When Fe3Co8Pd (P2/m) (+2% biaxial strain in the (010) plane) is calculated with DFT-PBEsol, the longest Pd bond length in the first coordination shell is 2.597 angstrom and the perpendicular strain ε_⊥ along the (010) normal is -2.644 %.
When ordered Ge0.75Si0.25 (P3m1) is calculated with DFT-PBE, the unit cell dimension a is 4.005 angstrom, the lattice parameter c is 6.610 angstrom, the volumetric mass density is 4.449 g/cc and the ⟨d_NN⟩ is 2.450 angstrom.
When Pb5CdS4Se2 (C2/m) is calculated with DFT-PBEsol, the m_h* (harmonic average over directions) is 0.235 m_e.
We ran DFT-PBEsol on K2AgSbBr6 (Fm-3m) (at 2 GPa) and found that its volume per atom is 31 Å³ per atom.
When MoRh (P-6m2) is calculated with DFT-PBE, the volume per atom is 15 Å³ per atom.
When YAlO3 (I4/mcm) is calculated with DFT (r2SCAN), the calculated band gap is 4.2 eV.
When NbSF2 (P4/mmm) is calculated with revPBE, the volume per atom is 20 Å³ per atom.
When Mg5ZnO6 (P4/mmm) is calculated with DFT (r2SCAN), the volume per atom is 9 Å³ per atom.
When Ru5Co (P-3m1) (-3% biaxial strain in the (0001) plane) is calculated with DFT-PBE, the net spin moment is 0.2 μB/atom.
We ran DFT-PBEsol on PbMgSSe (R3m) and found that its heat of formation is -0.9 eV per atom.
When Pb3ZrHfSnO9 (Pm) (+0.5% uniaxial strain along [100]) is calculated with DFT-PBEsol (remark: doubtful), the m_e* is 0.37 m_e.
When MoReTe4 (P-6m2) is calculated with DFT-PBE, the mean density of states in a window of roughly ±0.2 eV centred on E_F is 0.577 states/eV per atom and the maximum local spin moment is 0.000 μB.